Calculated properties

Calculations on BaLaPdAu [Pmmn] with r²SCAN+rVV10 yield a shear modulus G of 16 GPa and a modulus of elasticity of 43 GPa.